{"compound": "ordered Ru2Si0.75Ge0.25", "space_group": "Pm", "method": "BEEF-vdW", "formation energy per atom [eV atom⁻¹]": -0.32}
{"compound": "Mg5PdAl", "space_group": "P4/mmm", "system": "neutral Pd_Al defect, 56 atoms/cell", "method": "optB88-vdW", "density of states within about 0.4 eV of the Fermi energy [states/eV per atom]": 0.338}
{"compound": "NiAs-type AlAs", "space_group": "P63/mmc", "system": "Se substituting for Al, 1 in 18", "method": "r2SCAN", "unit-cell parameter a [angstrom]": 3.760, "unit-cell edge length c [angstrom]": 5.984, "mean distance between the dopant and its 6 nearest neighbours [angstrom]": 2.701, "change in average atomic volume [%]": 1.292}
{"compound": "AgCuAl(010) slab", "space_group": "P21/m", "system": "6.6-Å-thick slab", "method": "optPBE-vdW", "remark": "doubtful: it includes the strain energy of another functional's geometry", "E_surf [J m-2]": 0.94}